Simulation summary

At the r2SCAN meta-GGA level, Nb₅Ti (No. 65) (10 GPa) shows a lowest zone-center optical phonon frequency (negative if imaginary) of 104.5 cm^-1.
According to r2SCAN meta-GGA, HgCu₂SiSeTe₃ (No. 8) (ε_[100] = -1.2%, uniaxial) has a lowest zone-center optical phonon frequency (negative if imaginary) of 33.01 cm^-1.
According to r2SCAN meta-GGA, Cu₂ScLaO₂Te₂ (No. 99) has a lowest zone-center optical phonon frequency (negative if imaginary) of 33.10 cm^-1.
According to GGA-PBEsol, wurtzite-kesterite CZSiS (+0.75% (001) biaxial strain) has a lowest zone-center optical phonon frequency (negative if imaginary) of 68.90 cm^-1, a mean high-frequency relative permittivity of 7.777 and a long-wavelength index of refraction (isotropic average) of 2.789.
At the SevenNet-0 (machine-learned potential) level, C15 Co₂Ta shows a lowest zone-center optical phonon frequency (negative if imaginary) of 57.11 cm^-1.
According to r2SCAN meta-GGA, NiCu₂Y₆Mg₃ (No. 65) (+1% (010) biaxial strain, out-of-plane dimension fixed) has a lowest zone-center optical phonon frequency (negative if imaginary) of 61.12 cm^-1.
At the GGA-PBEsol level, TiZrHfBa₃O₉ (No. 156) (+2% (0001) biaxial strain, out-of-plane dimension fixed) shows a lowest zone-center optical phonon frequency (negative if imaginary) of 54.82 cm^-1.
According to HSE06 hybrid DFT, PbSi3CGe3 (Amm2) (+0.75% biaxial strain in the (010) plane) has a lowest zone-center optical phonon frequency (negative if imaginary) of 53.87 cm^-1.
At the GGA-PBEsol level, SnPb₅Te₆ (No. 12) shows a lowest zone-center optical phonon frequency (negative if imaginary) of 34.69 cm^-1.
At the GGA-PBEsol level, VLaNaO₄ (No. 129) (ε_[001] = -2.25%, uniaxial) (remark: not the ground state) shows a lowest zone-center optical phonon frequency (negative if imaginary) of 69.83 cm^-1.
According to PET-OMat-S (machine-learned potential), RhNiMg₄ (No. 65) (-2% (010) biaxial strain) has a lowest zone-center optical phonon frequency (negative if imaginary) of 123.8 cm^-1.
According to r2SCAN meta-GGA, Rh4Co (I4/m) has a lowest zone-center optical phonon frequency (negative if imaginary) of 144.8 cm^-1.